At the r2SCAN+SOC level, a phosphorus atom occupying a germanium lattice site (PGe) in half-Heusler GeNiZr in F-43m, #216 (1 of 8 replaced) shows a substitution energy E_sub of -0.21 eV.
According to HISS, Nb5RhTa4(1 0 1) in P4/mmm, #123 (film 9.6 angstroms in thickness) has a work function of 3.62 eV.
At the r²SCAN level, a neutral zinc vacancy defect (VZn) (site 2 of 2) in MgO3Zn2 in P-3m1, #164 (supercell of 48 atoms) shows a total magnetization of the cell of 2 μB and a largest atomic spin magnetic moment of 0.191 μB.
According to DFT-LDA, As2La3S(1 0 0) in Immm, #71 (film 8.5 angstroms in thickness) has a work function of 3.16 eV.
At the vdW-DF3-opt2 level, a neutral titanium antisite on the hafnium site (TiHf) in ordered Hf0.5Ti1.5C in P-3m1, #164 (36-atom supercell, referenced to the pure elements) (remark: doubtful: it includes the strain energy of another functional's geometry) shows a formation energy of 0.11 eV.
At the PET-MAD-S 1.6+D3(BJ) (machine-learned potential) level, Ag2MgS2SiTe2 in C2, #5 shows an arithmetic mean of the Voigt and Reuss shear moduli of 14.70 GPa, an aggregate Young's modulus Y (VRH) of 40.22 GPa, a maximum phonon frequency at Γ (simulation cell) of 485.1 cm^-1, a ΔH_mix relative to MgAg2SiTe4 (I-42m) and MgAg2SiS4 (I-42m) of 16.52 meV atom⁻¹, a polycrystalline Poisson's ratio ν (Hill average) of 0.368 and a polycrystalline P-wave velocity of 3.827 km s⁻¹.
At the GGA-PBEsol level, a neutral oxygen vacancy defect (VO) (next to 1 Hf and 1 Mn) in Ba3Hf2MnO9 in P-3m1, #164 (supercell of 30 atoms) (remark: doubtful) shows a calculated widest DOS gap near the Fermi level EF of 0.469 eV.
At the r2SCAN+rVV10 level, a neutral mercury antisite on the silicon site (HgSi) in HgLi2Se4Si in I-42m, #121 (32-atom supercell, referenced to the pure elements) shows a formation energy of 3.48 eV.
At the r2SCANh level, a phosphorus atom occupying an arsenic lattice site (PAs) in AlAsCa2Ge in P-1, #2 (1 of 6 replaced) shows a calculated widest DOS gap near the Fermi level EF of 0.555 eV and a calculated gap between the highest occupied and lowest unoccupied levels of 0.555 eV.
At the r²SCAN level, an aluminum atom occupying an iron lattice site (AlFe) (site 2 of 2) in Fe6GaMn in P-6m2, #187 (1 of 18 replaced) shows an electronic density of states near the Fermi level (within about 0.4 eV) of 0.749 states/eV per atom, a spin polarization near the Fermi level of -48.61 %, a total magnetization of the cell of 51.86 μB and a largest atomic spin magnetic moment of 3.394 μB.
At the WC level, Hf3Ti4N7 in I4mm shows an electronic density of states near the Fermi level (within about 0.4 eV) of 0.396 states/eV per atom.
According to PBEsol+DMFT, Cu2BiO4 in I41/a has a largest paramagnetic-state d-shell local moment at long times of 0.321 μB, a largest instantaneous d-electron local moment of 0.865 μB and a quasiparticle mass renormalization of 1.969.
According to MACE-MPA-0 (machine-learned potential), AgSrTe3V(0 1 0) in P2_1/m, #11 (film 4.2 angstroms in thickness) has a surface formation energy of 0.26 J/m^2.
At the r²SCAN level, a neutral indium vacancy defect (VIn) in InN2Ti4Zn in P-6m2, #187 (32-atom supercell, referenced to the pure elements) shows a formation energy of 2.18 eV.
According to HSE, a neutral bismuth antisite on the lanthanum site (BiLa) in BiLa2SbTe2 in P-4m2, #115 (supercell of 24 atoms) has a calculated gap between the highest occupied and lowest unoccupied levels of 0.000 eV.
At the vdW-DF2 level, Y2IrRh in Fm-3m shows an electronic density of states near the Fermi level (within about 0.4 eV) of 0.470 states/eV per atom.
According to optB86b-vdW, CuAu-type BiLi (remark: doubtful: it includes the strain energy of another functional's geometry) has a formation energy of -0.39 eV atom⁻¹.
According to GGA-PBEsol, a neutral silicon vacancy defect (VSi) in HfSi2Ta2 in P4/mbm, #127 (supercell of 40 atoms) has an electronic density of states near the Fermi level (within about 0.4 eV) of 0.338 states/eV per atom.
According to GGA-PBEsol, AgO6Sr5 in C2/m, #12 (remark: without LO-TO splitting) has a highest Γ-point phonon frequency of 435 cm^-1.
At the HSEsol level, the (11-20) surface of BaRh2Zn in R-3m (4.4 Å film) (remark: doubtful: it includes the strain energy of another functional's geometry) shows a surface formation energy of 1.16 J/m^2.
At the HSE level, a bromine atom occupying an iodine lattice site (BrI) (2-fold site) in a sheet of IOSc (Br doping level: 25%) (remark: doubtful) shows an IP of 6.44 eV.
At the HSE level, neutral hydrogen at an interstitial site (H(i)) in AsRh2SiSr in I4mm, #107 (supercell of 25 atoms) shows an electronic density of states near the Fermi level (within about 0.4 eV) of 0.363 states/eV per atom.
At the HSE level, neutral hydrogen at an interstitial site (H(i)) in As3Be4Na in P4/mmm, #123 (supercell of 64 atoms) shows a calculated widest DOS gap near the Fermi level EF of 0.682 eV, a calculated gap between the highest occupied and lowest unoccupied levels of 0.682 eV and a total magnetization of the cell of 1 μB.
At the MVS level, a (100) film of La3B2N4 (about 7 Å thick, with Y for the outermost La) shows a calculated VBM–CBM gap of 0.00 eV.
According to r²SCAN, Li substituting for Au in Sr2Au in I4/mcm (1 in 8) has a substitution energy E_sub of 1.74 eV.
According to r²SCAN, a neutral lanthanum antisite on the rhodium site (LaRh) in Cu4LaRh2 in I4/mmm, #139 (supercell of 28 atoms) has an average outward displacement of the defect's nearest neighbors of 0.142 Å and a greatest distance moved by any host atom of 0.205 Å.
According to GGA-PBEsol, Al2HgPt5 in Cmmm, #65 has an electronic density of states near the Fermi level (within about 0.4 eV) of 0.204 states/eV per atom.
At the HSE level, AsBi2In6Ti15 in Fmmm, #69 shows a calculated VBM–CBM gap of 0.00 eV.
At the DFT-LDA level, Nb substituting for Ir in L10 VIr in P4/mmm (1 in 16) (remark: doubtful: it includes the strain energy of another functional's geometry) shows a substitution energy E_sub of 1.11 eV.
At the r²SCAN level, a neutral platinum vacancy defect (VPt) (site 1 of 4) in CoNi3Pt4Si8 in Pm, #6 (supercell of 32 atoms) shows an electronic density of states near the Fermi level (within about 0.4 eV) of 0.252 states/eV per atom.
According to DFT-LDA, CuOSSc(1 0 0) in P4/nmm, #129 (film 7.2 angstroms in thickness) (remark: doubtful: the cells may differ in a second way, such as a distortion that only some of them made, so their differences needn't come from the stated change) has an EA of 2.85 eV.
According to HSE, TaTi2Zn6(10-10) in P6/mmm, #191 (film 12.6 angstroms in thickness) has a calculated VBM–CBM gap of 0.00 eV.